| Compound | Theory | E_form [eV/atom] | experiment |
|---|---|---|---|
| B1 MgSe | r2SCAN+rVV10 | -1.47 | formation enthalpy -272.3 kJ/mol (rocksalt, 298 K) |